DFT results

Within HSE06 hybrid DFT, interstitial H near the interface of pseudomorphic Si0.5Ge0.5 on Si(001) (d = 4.2 Å from interface 1 into Si0.5Ge0.5, q = +1: 2 Si neighbours, q = -1: 1 Si neighbours) (remark: one site in one model; this method missed its lab check) is found to have a transition level above valence band of Si0.5Ge0.5 (+1/-1) of 0.25 eV, a transition level below conduction band of Si0.5Ge0.5 (+1/-1) of 0.48 eV, a transition level above valence band of Si (+1/-1) of 0.77 eV and a transition level below conduction band of Si (+1/-1) of 0.36 eV.
Within TASK, a Si dangling bond (backed by two Si and one Ge, a centre of the Pb family) near the interface of SiO2 on Si0.5Ge0.5(001) strained to Si (0.9 Å into the Si0.5Ge0.5 from interface 1) (remark: one site in one model; one charge is only metastable; the same calculation in HSE06 failed its lab check on Si and SiC) is found to have a transition level above valence band of Si0.5Ge0.5 (+1/0) of -0.56 eV.